crystal & case & functional & remark & result \\
\hline
aqueous reaction in which H$_{2}$O$_{2}$ combined with HCl oxidizes the silicon–silicon bond of SiHF$_{2}$-SiH$_{3}$ (a molecular model of silicon) & 3 extra waters included explicitly, relative to the preassociated etchant at 1 M, multistep oxidation path & ωB97M-V/C-PCM//B3LYP-D4 & this method missed its lab check; in ωB97M-V/SMD it lies below a neighboring minimum, so is no barrier from that side & free energy of TS1 (Si–O formation with H transfer) relative to the isolated reactants at 25 °C 53.3 kJ mol⁻¹ \\
non-crystalline Ga-Zn oxide of metal composition Ga:Zn = 2:1 & Ga atom (bonded to 4 O; 2.88 Å from the defect) at interstitial H (charge -1; as H on metal; nearest metals Ga at 1.5 Å, Zn at 2.4 Å, Ga at 2.5 Å, Ga at 2.9 Å and Ga at 3.3 Å) & HSE06 on r2SCAN geometries & such values missed their lab check; a learned potential made the glass; usually not the lowest form at this charge & ⁷¹Ga quadrupolar coupling constant C_Q 16.4 MHz \\
CH$_{2}$C(CH$_{2}$)NH$_{2}$* → CH$_{2}$C(CH$_{2}$)NH* + H* on the Al-terminated NiAl(100) surface & - & r2SCAN+rVV10//rev-vdW-DF2 & the same calculation in rev-vdW-DF2 missed its lab check & energy barrier for the surface reaction from the adsorbed initial state 0.92 eV \\
amorphous phase of In-Ga-Zn-O with 2:1:3 cation stoichiometry & O atom (bonded to 4 In; 3.80 Å from the defect) at an O vacancy holding two H (charge 0; as two H on metals; the missing O was bonded to 3 In and 1 Zn; nearest metals In at 2.0 Å, Zn at 2.3 Å, In at 2.5 Å, In at 2.5 Å and Zn at 2.6 Å) & r²SCAN & not checked against measurements; a learned potential made the glass; with the core hole its sign may differ & O 1s XPS binding energy shift (initial-state approximation) referenced to the mean of all O sites in the defect-free film 0.06 eV; initial-state ΔBE(O 1s) vs. the same atom without the defect 0.00 eV \\